First-principles data

distorted cubic TaN(100) without adsorbates, surface Ta atom (bonded to 5 N, and to Br of the adsorbate; 0.5 Å below the adsorbate-free surface's top heavy atom) beside reacted HBr (split into Br (on Ta) and H (on Ta)), areal coverage of 0.65 per square nanometer; RPBE ΔSCF on r²SCAN+rVV10 geometries (remark: its lab check passed, but had no case like this; the thin slab distorts; the surface is metastable, as it has a lower form; the slab is probably too thin, so it may be 0.4 eV off; other products may be lower); Ta 4f7/2 CLS relative to the substrate component: -0.08 eV